HfBa2PoO6 [R-3, No. 148] by r²SCAN => electron effective mass m* 0.60 m0
BiNaRb2Cl6 [Fm-3m, No. 225] by r2SCAN+rVV10 => volume per atom 30.5 Å3/atom
Na2BeSiSe4 [I-42m] by r²SCAN => magnetic moment per atom 0.00 Bohr magnetons per atom
alpha-HC(NH2)2SnI3 [Amm2] by r2SCAN+rVV10 => mass density 3.56 g/cm3, formation energy ΔE_cp relative to the most competing phases 61 meV atom⁻¹, E_coh per atom 3.43 eV/atom
calcite-type GaBO3 by r²SCAN (remark: without LO-TO splitting) => top zone-centre optical mode 1251 1/cm
PtNiLa2 [Amm2, No. 38] by r²SCAN => volume per atom 24.2 Å3/atom
Zn4LiAs3 [Ibca, No. 73] by r²SCAN => mass density 5.33 g/cm3, formation energy ΔE_cp relative to the most competing phases 56 meV atom⁻¹, E_coh per atom 2.33 eV/atom, DOS at the Fermi level 0.04 per eV per atom
Ge2Sb2Te5 [P3m1, No. 156] by r2SCAN+D4 => electron effective mass m* 0.24 m0